First-principles data

Crystal  Space group  Method  Lowest zone-centre optic mode frequency (negative when imaginary) [cm⁻¹]
AlPb2TaO6  Pmm2  DFT-PBEsol  14.04
Ga₃AlAs₄  P3m1  GFN1-xTB (tight binding)  39.40